## monoclinic Cs4RbReO6 in C2/m
r2SCAN meta-GGA results
average net Bader charge per Cs atom: 0.83 e
average net Bader charge per Rb atom: 0.85 e
average net Bader charge per Re atom: 3.06 e
average net Bader charge per O atom: -1.21 e

## monoclinic Ca3RhIn2 in C2/c
r2SCAN meta-GGA results
unscreened Drude ħω_p: 2.56 eV
lowest unscreened intraband plasma energy over electric-field directions: 2.15 eV
lowest plasmon energy: 10.30 eV
−Re(ε)/Im(ε) at a wavelength of 633 nm: 0.15
α_s (opaque sample): 45 %
visible transmittance T_vis at a film thickness of 10 nm: 30 %

## orthorhombic V2FeRh3 in Cmmm
r2SCAN meta-GGA results
average net Bader charge per V atom: 1.15 e
average net Bader charge per Fe atom: 0.36 e
average net Bader charge per Rh atom: -0.88 e

## cubic Mg12RhCu6 in Im-3
r2SCAN meta-GGA results
unscreened Drude ħω_p: 5.24 eV
lowest plasmon energy: 11.08 eV
−Re(ε)/Im(ε) at a wavelength of 633 nm: 1.4
α_s (opaque sample): 22 %
visible transmittance T_vis at a film thickness of 10 nm: 24 %
mean imaginary dielectric constant ε₂ due to interband transitions at wavelengths of 800 to 2500 nm: 58

## orthorhombic KCuPdO2 in Imma
r2SCAN shifted to the HSE06 gap results
photon energy hν at the 1 per micron onset of direct absorption: 3.22 eV
calculated optical absorption onset relative to E_g: 0.52 eV
photon energy hν at the 10 per micron onset of direct absorption: 3.29 eV
optical absorption coefficient for vertical transitions at a wavelength of 589 nm: 0.00 per μm
η_max of an ideal 0.5 μm thick solar cell (direct transitions only): 2.2 %

## trigonal Rb6Mn3Br14 in P3
r2SCAN+U+rVV10 results
average atomic basin volume of rubidium from Bader analysis: 28.4 Å³
average atomic basin volume of manganese from Bader analysis: 13.2 Å³
average atomic basin volume of bromine from Bader analysis: 42.3 Å³

## Ba2LaIn2Sb4 in C2/m
r2SCAN+rVV10 results
zz component of the Ba electric-field-gradient tensor in its principal axis system: 1.46 ×10²¹ V/m²
quadrupole asymmetry parameter for barium: 0.63
abs(C_Q) for Ba: 8.35 MHz
highest nuclear quadrupole resonance frequency of barium: 4.44 MHz
zz component of the La electric-field-gradient tensor in its principal axis system: 6.95 ×10²¹ V/m²
quadrupole asymmetry parameter for lanthanum: 0.26

## monoclinic Rb2WBr4F2 in C2/m
r2SCAN+U+rVV10 results
largest sphere-integrated spin magnetisation: 0.87 μ_B

## tetragonal Sr2MgCu4Zn3 in P-4m2
r2SCAN meta-GGA results
zz component of the Sr electric-field-gradient tensor in its principal axis system: 1.17 ×10²¹ V/m²
quadrupole asymmetry parameter for strontium: 0.03
abs(C_Q) for Sr: 8.64 MHz
highest nuclear quadrupole resonance frequency of strontium: 1.44 MHz
zz component of the Mg electric-field-gradient tensor in its principal axis system: 0.31 ×10²¹ V/m²
quadrupole asymmetry parameter for magnesium: 0.00

## monoclinic La8Sn2Si in C2/m
r2SCAN meta-GGA results
D(E_F) with spin-orbit interaction: 1.03 per eV per atom

## monoclinic WMo4Al in C2/m
r2SCAN meta-GGA results
formation energy per atom: -0.08 eV atom⁻¹

## trigonal CsNp(PO4)2 in P-3
r2SCAN meta-GGA results
hole effective density of states (Nv) at 300 K: 7.8e+20 cm^-3
VB1–VB2 splitting in the spin channel of the VBM: 0.27 eV
splitting between the highest spin-up and highest spin-down valence states: 0.78 eV